Calculated properties

## InP0.6875Sb0.3125/In0.6875Ga0.3125As on InAs(001)
HSE06 + SOC results
VBO (InP0.6875Sb0.3125 relative to In0.6875Ga0.3125As): 0.027 eV
calculated band gap E_g of In0.6875Ga0.3125As: 0.205 eV

## ZnO/MgxZn1−xO (x = 0.375) interface, (0001) orientation, at the in-plane lattice constant of Al0.25Ga0.75N
HSE06 + SOC results
remark: this method failed a lab check: barrier for holes
VBO (ZnO relative to Mg0.375Zn0.625O): 0.360 eV